{"formula": "orthorhombic BaLaAuS3", "sg": "Cmcm", "case": "in the BaLaAgS3 lattice", "xc": "HSE06", "mean distance to the nearest neighbour [Å]": 2.693, "mean distance from the Au site to its 4 nearest neighbours [Å]": 2.554}